Computed values

- underdense amorphous InGaZnO4 of density 5.24 g/cm³, O atom (bonded to 2 In and 2 Zn; 3.84 Å from the defect) at interstitial H (charge +1; as a hydroxyl; nearest metals In at 2.6 Å, In at 2.6 Å, In at 2.9 Å, Ga at 3.1 Å and In at 3.1 Å): LAK on r2SCAN geometries (remark: such values missed their lab check; a learned potential made the glass; the sign means little, as η is near 1) quadrupole coupling C_Q of ¹⁷O 1.46 MHz